First-principles data

We ran MGGAC on trigonal O6PbTeTi in P312 and found that its hole effective mass (harmonic mean over directions) is 0.660 m_0. We ran r2SCAN on tetragonal AgAuCs3I in I4/mmm and found that its hole effective mass (harmonic mean over directions) is 0.341 m_0, its max. Γ phonon freq. (computed cell) is 75.37 cm-1 and its ΔE_mix vs. P4/mmm Cs3Au2I and P4/mmm Cs3Ag2I is 3.125 meV/atom.